With PET-MAD-S 1.6 (machine-learned potential), we obtain for Be substituting for B in InAl2BP4 [Amm2] (1 in 4) a substitution energy of -1.4 eV.

With HSE06, we obtain for a platinum dopant on a copper site in tetragonal Ca3Cu2 [P4/mbm] (1 in 12) a substitution energy of -2.1 eV.

Calculations on a hafnium dopant on a scandium site in rhombohedral ScBiRu2O6 [R3] (1 in 4) with BLYP (remark: doubtful: it includes the strain energy of another functional's geometry) yield a substitution energy of 0.1 eV.

With HSE06, we obtain for an aluminum dopant on a zinc site in tetragonal ZnMn2Te4 [I4_1/amd] (1 in 4) a substitution energy of -0.5 eV.

With r2SCAN+SOC, we obtain for a tungsten dopant on a hafnium site in tetragonal HfRuGa5 [P4/mmm] (1 in 4) a substitution energy of 2.9 eV.

With r2SCAN+rVV10, we obtain for Ir substituting for Ta in TaSi2 [P3212] (1 in 9) a substitution energy of 1.5 eV.

With MACE-MPA-0 (machine-learned potential), we obtain for a rhenium dopant on a molybdenum site (site 3 of 4) in cubic Nb3Mo13 [Pm-3m] (1 in 26) a substitution energy of 0.0 eV.

Calculations on an indium dopant on a ruthenium site in hexagonal RuB [P-6m2] (1 in 18) with HSE06 (remark: doubtful) yield a substitution energy of 4.4 eV.